Calculated properties

According to optB88-vdW//rev-vdW-DF2, AlCl3 on the Al/Ir-terminated (110) surface of IrAl (remark: the same calculation in rev-vdW-DF2 missed its lab check on binding energies) has a harmonic free energy of adsorption at 10 Pa (200 °C) of -0.81 eV, a harmonic free energy of adsorption at 10 Pa (300 °C) of -0.55 eV and a harmonic free energy of adsorption at 10 Pa (400 °C) of -0.31 eV.

At the rev-vdW-DF2 level, SiF3N(CH3)2 on the Co/Si-terminated (100) surface of CoSi (remark: this method missed its lab check on binding energies) shows a harmonic free energy of adsorption at 10 Pa (200 °C) of 0.53 eV, a harmonic free energy of adsorption at 10 Pa (300 °C) of 0.81 eV and a harmonic free energy of adsorption at 10 Pa (400 °C) of 1.09 eV.

At the r2SCAN+rVV10//rev-vdW-DF2 level, SiH3F on the Si-terminated IrSi(011) surface (axes b < a < c) (remark: the same calculation in rev-vdW-DF2 missed its lab check on binding energies; some starts fell apart, so it may be short-lived) shows a harmonic free energy of adsorption at 10 Pa (200 °C) of 0.69 eV, a harmonic free energy of adsorption at 10 Pa (300 °C) of 0.90 eV and a harmonic free energy of adsorption at 10 Pa (400 °C) of 1.10 eV.

At the r2SCAN+rVV10//rev-vdW-DF2 level, CH3NC(CH3)NCH2* on Ir(111) (remark: the same calculation in rev-vdW-DF2 missed its lab check on binding energies) shows a harmonic free energy of adsorption at 10 Pa (200 °C) of -2.23 eV, a harmonic free energy of adsorption at 10 Pa (300 °C) of -1.92 eV and a harmonic free energy of adsorption at 10 Pa (400 °C) of -1.61 eV.

At the optB88-vdW//rev-vdW-DF2 level, cyclo[CH2CH2CH2CHCH] adsorbed on Rh(211) (remark: the same calculation in rev-vdW-DF2 missed its lab check on binding energies) shows a harmonic free energy of adsorption at 10 Pa (200 °C) of -0.57 eV, a harmonic free energy of adsorption at 10 Pa (300 °C) of -0.31 eV and a harmonic free energy of adsorption at 10 Pa (400 °C) of -0.04 eV.

According to rev-vdW-DF2, AlCl2I on the Al/Rh-terminated (110) surface of RhAl (remark: this method missed its lab check on binding energies; a pose with a barely broken bond is lower; some starts fell apart, so it may be short-lived) has a harmonic free energy of adsorption at 10 Pa (200 °C) of -1.10 eV, a harmonic free energy of adsorption at 10 Pa (300 °C) of -0.84 eV and a harmonic free energy of adsorption at 10 Pa (400 °C) of -0.59 eV.

According to r2SCAN+rVV10//rev-vdW-DF2, HCl* on Mo(321) (remark: the same calculation in rev-vdW-DF2 missed its lab check on binding energies; some starts fell apart, so it may be short-lived) has a harmonic free energy of adsorption at 10 Pa (200 °C) of 0.49 eV, a harmonic free energy of adsorption at 10 Pa (300 °C) of 0.70 eV and a harmonic free energy of adsorption at 10 Pa (400 °C) of 0.90 eV.

At the rev-vdW-DF2 level, AlH2(dmap) adsorbed on Al/Ni-terminated NiAl(110) (dmap: 1-dimethylamino-2-propoxide) (remark: this method missed its lab check on binding energies) shows a harmonic free energy of adsorption at 10 Pa (200 °C) of -0.77 eV, a harmonic free energy of adsorption at 10 Pa (300 °C) of -0.49 eV and a harmonic free energy of adsorption at 10 Pa (400 °C) of -0.21 eV.

At the r2SCAN+rVV10//rev-vdW-DF2 level, AlCl adsorbed on Al-terminated RuAl(100) (remark: the same calculation in rev-vdW-DF2 missed its lab check on binding energies) shows a harmonic free energy of adsorption at 10 Pa (200 °C) of -0.41 eV, a harmonic free energy of adsorption at 10 Pa (300 °C) of -0.18 eV and a harmonic free energy of adsorption at 10 Pa (400 °C) of 0.05 eV.

At the optB88-vdW//rev-vdW-DF2 level, Sc(acac)3 adsorbed on Al/Sc-terminated Al3Sc(111) (acac: acetylacetonate) (remark: the same calculation in rev-vdW-DF2 missed its lab check on binding energies) shows a harmonic free energy of adsorption at 10 Pa (200 °C) of -1.40 eV, a harmonic free energy of adsorption at 10 Pa (300 °C) of -1.02 eV and a harmonic free energy of adsorption at 10 Pa (400 °C) of -0.64 eV.

At the RPBE//rev-vdW-DF2 level, WOCl* on W(110) (remark: the same calculation in rev-vdW-DF2 missed its lab check on binding energies) shows a harmonic free energy of adsorption at 10 Pa (200 °C) of -3.83 eV, a harmonic free energy of adsorption at 10 Pa (300 °C) of -3.53 eV and a harmonic free energy of adsorption at 10 Pa (400 °C) of -3.23 eV.

At the RPBE//rev-vdW-DF2 level, CH3I* on Ru(0001) (remark: the same calculation in rev-vdW-DF2 missed its lab check on binding energies) shows a harmonic free energy of adsorption at 10 Pa (200 °C) of 0.66 eV, a harmonic free energy of adsorption at 10 Pa (300 °C) of 0.88 eV and a harmonic free energy of adsorption at 10 Pa (400 °C) of 1.10 eV.

According to r2SCAN+rVV10//rev-vdW-DF2, AlI adsorbed at the Al-terminated γ-TiAl(110) surface (remark: the same calculation in rev-vdW-DF2 missed its lab check on binding energies; the slab's lower magnetic state isn't used) has a harmonic free energy of adsorption at 10 Pa (200 °C) of -1.73 eV, a harmonic free energy of adsorption at 10 Pa (300 °C) of -1.48 eV and a harmonic free energy of adsorption at 10 Pa (400 °C) of -1.24 eV.

At the optB88-vdW//rev-vdW-DF2 level, AlH2(hfac) adsorbed on Al-terminated θ-CuAl2(001) (hfac: hexafluoroacetylacetonate) (remark: the same calculation in rev-vdW-DF2 missed its lab check on binding energies) shows a harmonic free energy of adsorption at 10 Pa (200 °C) of -1.46 eV, a harmonic free energy of adsorption at 10 Pa (300 °C) of -1.14 eV and a harmonic free energy of adsorption at 10 Pa (400 °C) of -0.83 eV.

According to rev-vdW-DF2, TiI4 adsorbed on Si-terminated C49-TiSi2(021) (axes a < c < b) (remark: this method missed its lab check on binding energies; the surface itself rearranges) has a harmonic free energy of adsorption at 10 Pa (200 °C) of -0.57 eV, a harmonic free energy of adsorption at 10 Pa (300 °C) of -0.29 eV and a harmonic free energy of adsorption at 10 Pa (400 °C) of 0.00 eV.

At the r2SCAN+rVV10//rev-vdW-DF2 level, AlH2(CH3) adsorbate on Al3Ti(110), Al-terminated (remark: the same calculation in rev-vdW-DF2 missed its lab check on binding energies) shows a harmonic free energy of adsorption at 10 Pa (200 °C) of -0.88 eV, a harmonic free energy of adsorption at 10 Pa (300 °C) of -0.61 eV and a harmonic free energy of adsorption at 10 Pa (400 °C) of -0.34 eV.

According to rev-vdW-DF2, SiI2 adsorbed on Si-terminated ZrSi2(021) (axes c < a < b) (remark: this method missed its lab check on binding energies) has a harmonic free energy of adsorption at 10 Pa (200 °C) of -1.18 eV, a harmonic free energy of adsorption at 10 Pa (300 °C) of -0.91 eV and a harmonic free energy of adsorption at 10 Pa (400 °C) of -0.64 eV.

At the optB88-vdW//rev-vdW-DF2 level, Si3H8 on Ni-terminated δ-Ni2Si(100), axes b < a < c (remark: the same calculation in rev-vdW-DF2 missed its lab check on binding energies; an adsorbate has partly split) shows a harmonic free energy of adsorption at 10 Pa (200 °C) of -1.80 eV, a harmonic free energy of adsorption at 10 Pa (300 °C) of -1.49 eV and a harmonic free energy of adsorption at 10 Pa (400 °C) of -1.19 eV.

According to r2SCAN+rVV10//rev-vdW-DF2, HF on Si-terminated tetragonal MoSi2(112) (remark: the same calculation in rev-vdW-DF2 missed its lab check on binding energies) has a harmonic free energy of adsorption at 10 Pa (200 °C) of 0.63 eV, a harmonic free energy of adsorption at 10 Pa (300 °C) of 0.81 eV and a harmonic free energy of adsorption at 10 Pa (400 °C) of 1.00 eV.

According to RPBE//rev-vdW-DF2, O3* on Cu(111) (remark: the same calculation in rev-vdW-DF2 missed its lab check on binding energies; some starts fell apart, so it may be short-lived) has a harmonic free energy of adsorption at 10 Pa (200 °C) of -0.27 eV, a harmonic free energy of adsorption at 10 Pa (300 °C) of -0.02 eV and a harmonic free energy of adsorption at 10 Pa (400 °C) of 0.23 eV.

According to optB88-vdW//rev-vdW-DF2, CF2O adsorbed on Co(0001) (remark: the same calculation in rev-vdW-DF2 missed its lab check on binding energies) has a harmonic free energy of adsorption at 10 Pa (200 °C) of 0.68 eV, a harmonic free energy of adsorption at 10 Pa (300 °C) of 0.94 eV and a harmonic free energy of adsorption at 10 Pa (400 °C) of 1.19 eV.

According to optB88-vdW//rev-vdW-DF2, CH3CH(CH3)NCCH2 adsorbate on CoSi2(111), Si-terminated (remark: the same calculation in rev-vdW-DF2 missed its lab check on binding energies) has a harmonic free energy of adsorption at 10 Pa (200 °C) of -0.88 eV, a harmonic free energy of adsorption at 10 Pa (300 °C) of -0.57 eV and a harmonic free energy of adsorption at 10 Pa (400 °C) of -0.26 eV.

According to r2SCAN+rVV10//rev-vdW-DF2, Al(CH3CH(CH2)CH3)2Br adsorbed on Al-terminated Al3Ta(110) (remark: the same calculation in rev-vdW-DF2 missed its lab check on binding energies; some starts fell apart, so it may be short-lived) has a harmonic free energy of adsorption at 10 Pa (200 °C) of -0.38 eV, a harmonic free energy of adsorption at 10 Pa (300 °C) of -0.07 eV and a harmonic free energy of adsorption at 10 Pa (400 °C) of 0.23 eV.

At the rev-vdW-DF2 level, CH3CN on the Al/Co-terminated (110) surface of CoAl (remark: this method missed its lab check on binding energies) shows a harmonic free energy of adsorption at 10 Pa (200 °C) of -0.88 eV, a harmonic free energy of adsorption at 10 Pa (300 °C) of -0.62 eV and a harmonic free energy of adsorption at 10 Pa (400 °C) of -0.36 eV.